DFT results

BiₓSb₁₋ₓO₂ (x = 0.25) in #15, random mixed crystal
functional: HSE06
calculated band gap E_g: 2.47 eV

ordered Sc₀.₅Al₀.₅N in #26
functional: r²SCAN
calculated band gap E_g: 3.42 eV

forsterite (Mg2SiO4) in Pnma
functional: r²SCAN
calculated band gap E_g: 5.66 eV
experiment: band gap 7.8 eV (forsterite)

(SbₓRh₁₋ₓ)₂Se₃ (x = 0.875) in #1, random mixed crystal
functional: HSE06
remark: The cell didn't keep the structure that is given, since its atoms moved up to 1.3 Å from their sites, so its values are those of a distorted form
calculated band gap E_g: 0.89 eV

Cu2CdSi0.75Ge0.25S4 in Pmn21, random alloy
functional: HSE06
calculated band gap E_g: 2.13 eV

SeₓFe₁₋ₓO₂ (x = 0.75) in #135, random mixed crystal
functional: HSE06
remark: The cell didn't keep the structure that is given, since its atoms moved up to 1.6 Å from their sites, the atoms of one kind of site moved 0.96 Å together and it was strained by 8%, so its values are those of a distorted form
calculated band gap E_g: 1.48 eV

Si2.222Te0.778N4 in P1, random alloy
functional: HSE06
remark: The cell didn't keep the structure that is given, since its atoms moved up to 2.0 Å from their sites and the atoms of one kind of site moved 0.86 Å together, so its values are those of a distorted form
calculated band gap E_g: 1.87 eV

rock-salt strontium selenide in #225
functional: r2SCAN+rVV10
calculated band gap E_g: 2.59 eV
experiment: band gap 3.81 eV (NaCl type, single crystal, 2 K, indirect, X conduction band to Gamma valence band)

NiₓFe₁₋ₓTiO₃ (x = 0.5) in #148, random mixed crystal
functional: HSE06
calculated band gap E_g: 2.30 eV

WMo₂O₈ in #164
functional: r2SCAN+rVV10
calculated band gap E_g: 0.00 eV

CdₓZn₁₋ₓGeAs₂ (x = 0.25) in #122, random mixed crystal
functional: HSE06
calculated band gap E_g: 0.92 eV

Al₂.₅B₁.₅C₃ in #166, random mixed crystal
functional: HSE06
remark: The cell didn't keep the structure that is given, since its atoms moved up to 1.0 Å from their sites, so its values are those of a distorted form
calculated band gap E_g: 1.97 eV

Sc3.875As0.125C3 in I-43d, random alloy
functional: HSE06
calculated band gap E_g: 1.10 eV

TiₓHf₁₋ₓO₂ (x = 0.625) in #61, random mixed crystal
functional: HSE06
calculated band gap E_g: 4.21 eV

LuNiₓCo₁₋ₓO₃ (x = 0.25) in #62, random mixed crystal
functional: HSE06
calculated band gap E_g: 1.16 eV

RaGa₂I₆ in #146
functional: r2SCAN+rVV10
calculated band gap E_g: 2.95 eV

ZnₓCu₁₋ₓWO₄ (x = 0.75) in #13, random mixed crystal
functional: HSE06
calculated band gap E_g: 3.44 eV

SiₓW₁₋ₓC (x = 0.967) in #216, random mixed crystal
functional: HSE06
calculated band gap E_g: 0.59 eV

Cu₂ZnSi₀.₇₅Ge₀.₂₅S₄ in #31, random mixed crystal
functional: HSE06
calculated band gap E_g: 2.31 eV

PbZrₓHf₁₋ₓO₃ (x = 0.5) in #55, random mixed crystal
functional: HSE06
calculated band gap E_g: 3.84 eV

CdₓPb₁₋ₓTe (x = 0.939) in #216, random mixed crystal
functional: HSE06
calculated band gap E_g: 1.42 eV

(ScₓLu₁₋ₓ)₂O₃ (x = 0.625) in #206, random mixed crystal
functional: HSE06
calculated band gap E_g: 5.82 eV

Al0.75Sc0.25F3 in R-3c, random alloy
functional: HSE06
calculated band gap E_g: 9.12 eV

GaTe0.5S0.5 in P63/mmc, random alloy
functional: HSE06
calculated band gap E_g: 1.76 eV